| Compound | Case | Theory | Remark | Result |
|---|---|---|---|---|
| gaseous AlF2I | name: difluoroiodoaluminium | PBE0-D3(BJ)//ωB97X-D3(BJ) | not checked against measurements | EA_v 0.34 eV; adiabatic electron affinity EA_ad 1.39 eV; vertical detachment energy (VDE) of the anion 2.51 eV |
| gaseous Ni(C2H4)(CO)2 | name: dicarbonyl(ethylene)nickel | ωB97M-V//ωB97X-D3(BJ) | not checked against measurements | EA_v 0.00 eV; adiabatic electron affinity EA_ad 0.16 eV; vertical detachment energy (VDE) of the anion 0.33 eV |
| gaseous SiS | name: silicon monosulfide | ωB97M-V//ωB97X-D3(BJ) | not checked against measurements | EA_v 0.28 eV; adiabatic electron affinity EA_ad 0.42 eV; vertical detachment energy (VDE) of the anion 0.53 eV |
| gaseous VI3 | name: vanadium triiodide | ωB97M-V//ωB97X-D3(BJ) | not checked against measurements; probably a little low, as the bonds to iodine come out too short | EA_v 3.17 eV; vertical detachment energy (VDE) of the anion 3.89 eV |
| gaseous PtO | name: platinum monoxide | B2GP-PLYP-D3(BJ)//ωB97X-D3(BJ) | not checked against measurements; includes a large, rough spin-orbit shift | EA_v 2.08 eV; adiabatic electron affinity EA_ad 2.04 eV; vertical detachment energy (VDE) of the anion 2.13 eV |
| gaseous OsI4 | name: osmium tetraiodide | PBE0-D3(BJ)//ωB97X-D3(BJ) | not checked against measurements; probably a little low, as the bonds to iodine come out too short | EA_v 2.65 eV; vertical detachment energy (VDE) of the anion 3.75 eV |
| gaseous Ta(NtBu) | name: (tert-butylimido)tantalum | B2GP-PLYP-D3(BJ)//ωB97X-D3(BJ) | not checked against measurements; spin-contaminated | EA_v 0.11 eV; adiabatic electron affinity EA_ad 0.22 eV; vertical detachment energy (VDE) of the anion 0.30 eV |
| gaseous AlI | name: aluminium monoiodide | ωB97M-V//ωB97X-D3(BJ) | not checked against measurements | EA_v 0.18 eV; adiabatic electron affinity EA_ad 0.35 eV; vertical detachment energy (VDE) of the anion 0.38 eV |